Computed values

compound; space group; case; method; remark; result
SnAgBaKTe4; I222, No. 23; -; r²SCAN; -; net magnetization 0.00 μ_B/atom
GaZn2CuNi2; P4/mmm, No. 123; -; r²SCAN; -; "shear modulus μ 50 GPa; modulus of elasticity in tension 136 GPa"
PbAg2Te3; P-3m1, No. 164; (10-12) surface plane; RPBE; on (10−12), nearest to Te; final-state energy E_FS for O2 dissociation (adjacent fragments, RPBE) -2.03 eV
O3-NaTiO2; R-3m; -; LDA; -; net magnetization 0.00 μ_B/atom
BiSbO4 (bismuth antimonate); Pnna, No. 52; (010) surface plane; r²SCAN; -; E_surf 0.78 J/m^2
AuBaH; P4/nmm, No. 129; -; r²SCAN; -; theoretical bandgap energy 1.12 eV
FeTcTi2; P4/mmm, No. 123; (103) surface plane; r²SCAN; -; WF 4.17 eV
Ga2Co; P4/mmm, No. 123; (100) surface plane; r²SCAN; on (100), nearest to Co; "dissociative adsorption barrier of gas-phase H2 (r2SCAN) 0.38 eV; r²SCAN co-adsorption energy of adjacent H2 fragments -0.41 eV"
orthorhombic Mn2B; Fddd; -; r²SCAN; -; "shear modulus μ 181 GPa; modulus of elasticity in tension 428 GPa"
Mo6Sc2BiLiO24; P21, No. 4; -; r²SCAN; -; bulk modulus 18 GPa
AlZn2AgS4; I-42m, No. 121; (102) surface plane; r²SCAN; -; E_surf 0.56 J/m^2
Mg2Ag2SrLi4Na3Te8; Pm, No. 6; -; r²SCAN; -; theoretical bandgap energy 0.00 eV